r²SCAN predicts that a free-standing 0.52 nm thick (100) film of NbAs in I41md (3 atomic layers) (remark: not checked against measurements; magnetic here, unlike the bulk, perhaps spuriously) has an excess energy over the bulk crystal (0 K) of 1.016 eV/atom and an excess energy per nominal surface area (0 K) of 2.39 J/m². RPBE on rescaled r²SCAN geometries gives a free-standing (110) nanofilm (thickness 0.75 nm) of cobalt disilicide in Fm-3m (4 monolayers) (remark: not checked against measurements) an excess energy over the bulk crystal (0 K) of 0.328 eV/atom and an excess energy per nominal surface area (0 K) of 1.54 J/m². RPBE on rescaled r²SCAN geometries predicts that a free-standing (110) nanofilm (thickness 1.36 nm) of tungsten silicide in I4/mmm (6 monolayers) (remark: not checked against measurements) has an excess energy over the bulk crystal (0 K) of 0.268 eV/atom and an excess energy per nominal surface area (0 K) of 2.14 J/m². PBEsol on rescaled r²SCAN geometries gives a free-standing (100) nanofilm (thickness 1.75 nm) of wolfram in Im-3m (11 monolayers) (remark: not checked against measurements) an excess energy over the bulk crystal (0 K) of 0.492 eV/atom and an excess energy per nominal surface area (0 K) of 4.35 J/m². PBEsol on rescaled r²SCAN geometries gives a free-standing (111) nanofilm (thickness 1.12 nm) of AlIr in Pm-3m (13-layer slab, Al-terminated on both sides) (remark: not checked against measurements) an excess energy over the bulk crystal (0 K, surplus atoms referred to Al metal) of 0.230 eV/atom and an excess energy per nominal surface area (0 K, surplus atoms referred to Al metal) of 1.55 J/m². RPBE on rescaled r²SCAN geometries gives a free-standing 1.83 nm thick (001) film of TiAl in P4/mmm (indices of the four-atom cell, 9 atomic layers, both faces Al-terminated) (remark: not checked against measurements) an excess energy over the bulk crystal (0 K, surplus atoms referred to Al metal) of 0.131 eV/atom and an excess energy per nominal surface area (0 K, surplus atoms referred to Al metal) of 1.17 J/m². PBEsol predicts that a free-standing 1 nm thick (111) film of Co in Fm-3m (5 atomic layers) (remark: not checked against measurements) has an excess energy over the bulk crystal (0 K) of 0.323 eV/atom and an excess energy per nominal surface area (0 K) of 2.49 J/m². PBEsol on rescaled r²SCAN geometries gives an unsupported nanowire of diameter 1.58 nm with its axis along [100], made of AlPt in P213 (66-atom Al33Pt33 repeat unit) (remark: not checked against measurements) an excess energy over the bulk crystal (0 K) of 0.445 eV/atom and an excess energy per nominal surface area (0 K) of 1.95 J/m². PBEsol on rescaled r²SCAN geometries gives an unsupported nanowire of diameter 1.33 nm with its axis along [111], made of ruthenium monoaluminide in Pm-3m (54-atom Al27Ru27 repeat unit) (remark: not checked against measurements) an excess energy over the bulk crystal (0 K) of 0.682 eV/atom and an excess energy per nominal surface area (0 K) of 2.75 J/m². r²SCAN predicts that a free-standing (111) nanofilm (thickness 3.92 nm) of copper in Fm-3m (19 monolayers) (remark: not checked against measurements) has an excess energy over the bulk crystal (0 K) of 0.056 eV/atom and an excess energy per nominal surface area (0 K) of 1.53 J/m². r²SCAN gives a free-standing (110) nanofilm (thickness 0.45 nm) of molybdenum in Im-3m (2 monolayers) (remark: not checked against measurements) an excess energy over the bulk crystal (0 K) of 1.277 eV/atom and an excess energy per nominal surface area (0 K) of 2.91 J/m². PBEsol on rescaled r²SCAN geometries predicts that an unsupported nanowire of diameter 0.48 nm with its axis along [0001], made of vanadium disilicide in P6222 (9-atom V3Si6 repeat unit) (remark: not checked against measurements; partly reconstructed from the ideal cut) has an excess energy over the bulk crystal (0 K) of 1.522 eV/atom and an excess energy per nominal surface area (0 K) of 2.33 J/m². RPBE on rescaled r²SCAN geometries predicts that a free-standing (110) nanofilm (thickness 3.11 nm) of copper dialuminide in I4/mcm (29 atomic planes thick, aluminum outermost on each side, initially 1.35 Å from the aluminum plane beneath) (remark: not checked against measurements) has an excess energy over the bulk crystal (0 K, surplus atoms referred to Al metal) of 0.058 eV/atom and an excess energy per nominal surface area (0 K, surplus atoms referred to Al metal) of 0.96 J/m². PBEsol predicts that an unsupported nanowire of diameter 1.95 nm with its axis along [110], made of platinum in Fm-3m (periodic cell containing 55 atoms) (remark: not checked against measurements) has an excess energy over the bulk crystal (0 K) of 0.401 eV/atom and an excess energy per nominal surface area (0 K) of 2.08 J/m². RPBE on rescaled r²SCAN geometries gives a free-standing (110) nanofilm (thickness 1.21 nm) of nickel monoaluminide in Pm-3m (6 monolayers) (remark: not checked against measurements) an excess energy over the bulk crystal (0 K) of 0.179 eV/atom and an excess energy per nominal surface area (0 K) of 1.44 J/m². PBEsol on rescaled r²SCAN geometries gives an unsupported nanowire of diameter 0.86 nm with its axis along [10-10], made of elemental ruthenium in P63/mmc (periodic cell containing 20 atoms) (remark: not checked against measurements) an excess energy over the bulk crystal (0 K) of 1.461 eV/atom and an excess energy per nominal surface area (0 K) of 3.75 J/m². PBEsol on rescaled r²SCAN geometries predicts that an unsupported nanowire of diameter 0.65 nm with its axis along [100], made of elemental tantalum in Im-3m (periodic cell containing 6 atoms) (remark: not checked against measurements) has an excess energy over the bulk crystal (0 K) of 1.887 eV/atom and an excess energy per nominal surface area (0 K) of 2.74 J/m². r²SCAN on rescaled PBEsol geometries gives a free-standing (111) nanofilm (thickness 0.41 nm) of cobalt monoaluminide in Pm-3m (5-layer slab, Al-terminated on both sides) (remark: not checked against measurements) an excess energy over the bulk crystal (0 K, surplus atoms referred to Al metal) of 0.748 eV/atom and an excess energy per nominal surface area (0 K, surplus atoms referred to Al metal) of 2.17 J/m². r²SCAN predicts that a free-standing (110) nanofilm (thickness 1.47 nm) of rhodium aluminide in Pm-3m (7 monolayers) (remark: not checked against measurements) has an excess energy over the bulk crystal (0 K) of 0.220 eV/atom and an excess energy per nominal surface area (0 K) of 1.97 J/m². RPBE on rescaled r²SCAN geometries predicts that an unsupported nanowire of diameter 1 nm with its axis along [100], made of iridium in Fm-3m (periodic cell containing 21 atoms) (remark: not checked against measurements) has an excess energy over the bulk crystal (0 K) of 1.015 eV/atom and an excess energy per nominal surface area (0 K) of 2.78 J/m². PBEsol on rescaled r²SCAN geometries predicts that an unsupported nanowire of diameter 0.99 nm with its axis along [111], made of gold in Fm-3m (periodic cell containing 31 atoms) (remark: not checked against measurements) has an excess energy over the bulk crystal (0 K) of 0.567 eV/atom and an excess energy per nominal surface area (0 K) of 1.30 J/m². r²SCAN predicts that a free-standing 1.08 nm diameter [100] nanowire of CoSi in P213 (38 atoms per repeat, as Co19Si19) (remark: not checked against measurements; magnetic here, unlike the bulk, perhaps spuriously) has an excess energy over the bulk crystal (0 K) of 0.561 eV/atom and an excess energy per nominal surface area (0 K) of 2.30 J/m². r²SCAN gives a free-standing (111) nanofilm (thickness 1.15 nm) of aluminium in Fm-3m (5 monolayers) (remark: not checked against measurements) an excess energy over the bulk crystal (0 K) of 0.164 eV/atom and an excess energy per nominal surface area (0 K) of 0.95 J/m². RPBE on rescaled r²SCAN geometries predicts that a free-standing (0001) nanofilm (thickness 1.11 nm) of molybdenum monophosphide in P-6m2 (7-layer slab, P-terminated on both sides) (remark: not checked against measurements) has an excess energy over the bulk crystal (0 K, surplus atoms referred to black P) of 0.174 eV/atom and an excess energy per nominal surface area (0 K, surplus atoms referred to black P) of 1.06 J/m². PBEsol on rescaled r²SCAN geometries predicts that a free-standing 1.19 nm thick (10-10) film of Os in P63/mmc (10 atomic layers, both faces Os-terminated and cut 0.79 Å above the next layer) (remark: not checked against measurements) has an excess energy over the bulk crystal (0 K) of 0.564 eV/atom and an excess energy per nominal surface area (0 K) of 3.84 J/m². RPBE on rescaled r²SCAN geometries gives a free-standing (100) nanofilm (thickness 0.52 nm) of tantalum monoarsenide in I41md (3 monolayers) (remark: not checked against measurements) an excess energy over the bulk crystal (0 K) of 0.889 eV/atom and an excess energy per nominal surface area (0 K) of 2.08 J/m². r²SCAN predicts that an unsupported nanowire of diameter 1.19 nm with its axis along [10-10], made of tungsten monocarbide in P-6m2 (54-atom W27C27 repeat unit) (remark: not checked against measurements; magnetic here, unlike the bulk, perhaps spuriously) has an excess energy over the bulk crystal (0 K) of 0.971 eV/atom and an excess energy per nominal surface area (0 K) of 4.44 J/m². PBEsol on rescaled r²SCAN geometries gives a free-standing (0001) nanofilm (thickness 0.44 nm) of niobium disilicide in P6222 (2 monolayers) (remark: not checked against measurements) an excess energy over the bulk crystal (0 K) of 0.972 eV/atom and an excess energy per nominal surface area (0 K) of 2.35 J/m². r²SCAN gives an unsupported nanowire of diameter 1.97 nm with its axis along [111], made of columbium in Im-3m (periodic cell containing 48 atoms) (remark: not checked against measurements) an excess energy over the bulk crystal (0 K) of 0.533 eV/atom and an excess energy per nominal surface area (0 K) of 2.30 J/m². RPBE on rescaled r²SCAN geometries predicts that a free-standing 1.5 nm diameter [100] nanowire of NiSi in Pnma (76 atoms per repeat, as Ni38Si38) (remark: not checked against measurements) has an excess energy over the bulk crystal (0 K) of 0.298 eV/atom and an excess energy per nominal surface area (0 K) of 1.46 J/m². RPBE on rescaled r²SCAN geometries gives a free-standing (110) nanofilm (thickness 1.8 nm) of titanium(III) nitride in Fm-3m (12 monolayers) (remark: not checked against measurements) an excess energy over the bulk crystal (0 K) of 0.159 eV/atom and an excess energy per nominal surface area (0 K) of 2.37 J/m². r²SCAN gives an unsupported nanowire of diameter 0.62 nm with its axis along [0001], made of tantalum(III) nitride in P-6m2 (8-atom Ta4N4 repeat unit) (remark: not checked against measurements; partly reconstructed from the ideal cut; magnetic here, unlike the bulk, perhaps spuriously) an excess energy over the bulk crystal (0 K) of 1.127 eV/atom and an excess energy per nominal surface area (0 K) of 2.58 J/m².